- amorphous InGaZnO4 (cooled at 270 K/ps), O atom (neighbours Ga at 1.82 Å (which has 4 O), Zn at 1.88 Å (4 O), Zn at 2.14 Å (4 O), In at 2.26 Å (5 O); 2.81 Å from the defect) at an O vacancy holding two H (charge 0; as two H on metals; the missing O was bonded to 2 In and 1 Ga; nearest metals Ga at 1.8 Å, In at 2.3 Å, Zn at 2.8 Å, In at 2.9 Å and Zn at 3.5 Å): HSE06 ΔSCF on r2SCAN geometries (remark: not checked against measurements; a learned potential made the glass; includes a lasting rearrangement of the glass) O 1s core-level shift (CLS) from the mean O binding energy in the pristine film 0.42 eV
- amorphous SiO2 surface bearing 4.1 OH groups per nm², AsH3 adsorbed, 1.45 nm² cell: transition-state theory on HSE06-D3(BJ)//r2SCAN+rVV10 (remark: not checked against measurements; one patch of a glass that a learned potential made; the slab has a lower form) Arrhenius activation energy E_a,des for desorption of the intact molecule, T = 250 °C 0.41 eV, lg(k_des/s⁻¹), molecular desorption, T = 150 °C 9.7, lg(k_des/s⁻¹), molecular desorption, T = 250 °C 10.6, lg(k_des/s⁻¹), molecular desorption, T = 350 °C 11.3, lg(k_des/s⁻¹), molecular desorption, T = 450 °C 11.7
- silicon-I, substitutional Cd impurity, charge 0, spin 1, about C3v symmetry, nucleus: Si with 4 Si at 2.33 to 2.36 Å, 4.71 Å from the atom with the most spin, mean of 3 alike: DD-PBE0 on HSE06 geometries (remark: the ground state is unsure; the isotropic part lacks core polarization) ²⁹Si isotropic hyperfine coupling constant -1.82 MHz, anisotropic HF interaction constant b for ²⁹Si (defined by A∥ = a + 2b) -1.08 MHz
- (0001) surface of ruthenium with every fcc hollow occupied by one hydrogen atom, C atom (in CH4, which has no bond to the surface; bonded to 4 H) of reacted CH3 (turned into CH4 (with H from the slab, with no bond to the surface)), coverage 0.99 per nm²: RPBE ΔSCF on r2SCAN+rVV10 geometries (remark: not checked against measurements; other products may be lower) ΔBE(C 1s) vs. C bonded to 4 H in gas-phase CH4, after adding the work function Φ of the adsorbate-free surface -1.82 eV
- monoclinic hafnium oxide, F-F pair (F_O–F_O), charge -1, spin 1/2, on the O site with 3 Hf at a mean 2.08 Å and the O site with 3 Hf at a mean 2.08 Å, about C1 symmetry, nucleus: F with 3 Hf at 2.23 to 2.33 Å, 1 F at 2.28 Å and 2 O at 2.53 to 2.54 Å, part of the defect, 2.23 Å from the atom with the most spin: HSE (remark: in a test radical the isotropic part was over 25% off the all-electron value) smallest-magnitude ¹⁹F HFC tensor principal component -1.97 MHz, middle-magnitude ¹⁹F HFC tensor principal component 3.25 MHz, largest-magnitude principal value of the ¹⁹F hyperfine tensor 46.3 MHz, core spin-polarization component of the ¹⁹F isotropic HFCC -6.49 MHz